Simulation summary

Crystal	Symmetry	System	Functional	Remark	Result
rutile (titanium dioxide)	-	F–Mg complex (F_O–Mg_Ti), defect charge 0, electron spin 1/2, point symmetry ~C1	HSE	this charge is never the stable one	total spin population on the F atoms 0.00 electrons; total spin population on the Mg atoms 0.00 electrons; total spin population on the O atoms 1.06 electrons; total spin population on the Ti atoms -0.06 electrons
zinc-blende ZnS	-	S-site vacancy (V_S), in the q = +2 charge state	r²SCAN	such values missed their lab check, which had only other elements	average change in zinc 2p binding energy from its perfect-crystal value for 4 atoms 2.9 Å from the defect center (initial-state approximation) 1.36 eV; average change in sulfur 2p binding energy from its perfect-crystal value for 12 atoms 3.8 Å from the defect center (initial-state approximation) 0.88 eV
amorphous In-Ga-Zn-O (In:Ga:Zn = 1:1:2)	-	Zn atom (bonded to 4 O; 3.82 Å from the defect) at an O vacancy with one H 2.4 Å away (charge -1; as H on metal; the missing O was bonded to 1 In, 1 Ga and 2 Zn; the metals nearest to the vacant site are Zn at 1.5 Å, Zn at 1.6 Å, In at 2.0 Å, Ga at 3.0 Å and Ga at 3.6 Å)	r²SCAN	such values missed their lab check; a learned potential made the glass; it may ionize in a larger cell; metals trap two of the electrons, and in HSE06 such forms are almost never as stable as charge +1; includes a lasting rearrangement of the glass	zinc-67 quadrupolar coupling C_Q -19.4 MHz; quadrupole asymmetry parameter η 0.26
IGZO	No. 10	Li–Li complex (Li_Zn–Li_Zn), Ga and Zn ordered in rows, charge -1, spin 1/2, about Cs symmetry, nucleus: In with 6 O at 2.14 to 2.26 Å, 3.06 Å from the atom with the most spin	PBEsol on HSE06 geometries	the isotropic part lacks core polarization	isotropic part of the ¹¹⁵In hyperfine interaction -9.97 MHz; ¹¹⁵In dipolar hyperfine coupling T (A∥ = A_iso + 2T) -0.15 MHz
aluminum	No. 225	atomic Cl adsorbate on the (111)-oriented surface, step-bound Cl* with 2 Al of the edge row in its first shell, 1 Cl* per 8.5 Å of close-packed B step (triangular microfacet), unreconstructed vicinal (332), 13.1 Å terraces	GGA-PBEsol	not checked against measurements	E − E(most stable terrace site) -0.32 eV
Mo(110) with no preadsorbed species	-	band of the symmetric C-H stretch of CH3 bonded to three Mo (one mode per cell) at the reacting site before the step Me* + H* → CH4 (earlier: CH4 dissociates at a bond to H), 1.1 nm² supercell	GGA-PBEsol	-	average bond length for the stretching mode 1.136 Å
monoclinic zirconia	-	Ca–Cl complex (Ca_Zr–Cl_O), charge -2, spin 1/2, on the O site with 3 Zr at a mean 2.09 Å, about C1 symmetry, nucleus: Ca with 6 O at 2.21 to 2.45 Å and 1 Cl at 2.66 Å, part of the defect, 3.63 Å from the atom with the most spin	DD-PBE0 on HSE06 geometries	-	quadrupole coupling constant e²qQ/h of ⁴³Ca -2.70 MHz; local spin population from Voronoi analysis 0.001 electrons
ordered Hf0.5Zr0.5O2	No. 7	Al–W complex (Al_Zr–W_Hf), polar orthorhombic phase, Hf and Zr in alternate (001) planes, charge -3, spin 1, about C1 symmetry, nucleus: O with 1 Hf at 2.03 Å, 1 Zr at 2.08 Å and 1 W at 2.10 Å, 2.1 Å from the atom with the most spin	PBEsol on HSE06 geometries	-	¹⁷O A_iso 2.73 MHz; axial component of the ¹⁷O hyperfine tensor, (A∥ − A_iso)/2 2.18 MHz; local spin population from Voronoi analysis 0.080 electrons
diamond cubic silicon	-	In–Te complex (In_Si–Te_Si), charge 0, spin 1/2, about C3v symmetry, nucleus: In with 3 Si at 2.50 Å and 1 Te at 2.85 Å, part of the defect, 4.35 Å from the atom with the most spin	PBEsol on HSE06 geometries	the cell is far too small for this state; the isotropic part lacks core polarization	isotropic part of the ¹¹⁵In hyperfine interaction 34.5 MHz; ¹¹⁵In dipolar hyperfine coupling T (A∥ = A_iso + 2T) 4.40 MHz
the reaction Al(C2H5)3* → Al(C2H5)2* + C2H5* on Al-terminated θ-CuAl2(001) precovered with 2.2 hfac per nm²	-	1.83 nm² cell, hfac: hexafluoroacetylacetonate	r2SCAN+rVV10//rev-vdW-DF2	the same calculation in rev-vdW-DF2 missed its lab check on clean surfaces' barriers; the barrier may be too high, as the path starts above the reactants' lowest state; the surface itself rearranges; counts from the reactant's rearranged layer; the top may be too high, as its layer is in a higher form than the reactant's; the search may have missed a lower arrangement of the layer; only an estimate, as no saddle converged; it binds differently on the clean surface; the clean surface's cell may differ in width	ΔE_TS relative to the clean surface (gas-phase reference for both) 0.89 eV
cleavage of Al(CH3)2Cl* into Al(CH3)2* and Cl* on IrAl(110) with Al/Ir termination and 7.8 preadsorbed Cl per nm²	-	1.02 nm² surface supercell	RPBE//rev-vdW-DF2	the layer rearranges into a higher form than its reference, and a lower one may exist; no saddle was found on the path; the clean surface's value is doubtful	peak energy shift ΔE_peak vs. the clean surface (proposed path, gas-referenced energies) 4.38 eV
α-quartz silica	-	S–H complex (S_O–H_i), total magnetic moment 1 μB for q = +2 and 0 μB for q = +1, metastable configuration at q = +1	HSE	the same atoms are lower as another defect; the pair isn't bound at some charges	(+/2+) double donor level above the valence band 0.26 eV; (+/2+) double donor level below the conduction band 7.56 eV